Computed values

We ran r²SCAN+rVV10 shifted to the HSE06 gap on CsMgScS3 [Cmcm] and found that its real part of the refractive index for E ∥ a at 589 nm is 2.32, its n (E ∥ b, λ = 589 nm) is 2.18 and its index of refraction along c at a wavelength of 589 nm is 2.27.
We ran r²SCAN+rVV10 on C16H22Fe3N2O20P4 [P-1] and found that its magnetisation μ_0M is 0.066 T and its spin polarisation P(E_F) is 2 %.
We ran r²SCAN+U on Sr2NiPtO6 [C2/m] and found that its ΔE_f is -1.8 eV atom⁻¹.
We ran r²SCAN+U on NaMgNpBr6 [P-31c] and found that its zz component of the Na electric-field-gradient tensor in its principal axis system is -0.029 ×10²¹ V/m², its quadrupole asymmetry parameter for sodium is 0.00, its size of the Na NMR quadrupolar coupling C_Q is 0.072 MHz, its highest-frequency Na NQR line is 0.036 MHz, its zz component of the Mg electric-field-gradient tensor in its principal axis system is -0.02 ×10²¹ V/m² and its quadrupole asymmetry parameter for magnesium is 0.00.
We ran r2SCAN on ordered K0.25Na0.75AlGeO4 [P21] and found that its splitting of the top two valence bands is 0.00 eV.
We ran r2SCAN on Bi3GaO6 [P21/c] and found that its ΔE_f is -1.4 eV atom⁻¹.
We ran r2SCAN on sodium tripolyphosphate [C2/c] and found that its linear pressure coefficient of E_g is 107 meV/GPa, its theoretical derivative of the band gap with respect to ln V is -4.49 eV, its theoretical dE_g^dir/d ln V is -4.64 eV and its B is 42.0 GPa.
When BaAl2SnS6 [C2/c] is calculated with r²SCAN+rVV10, the distance to the convex hull is 83 meV per atom, the E_coh is 4.45 eV atom⁻¹, the mass per unit volume is 3.53 g cm⁻³ and the formation energy per atom including spin-orbit coupling is -1.287 eV atom⁻¹.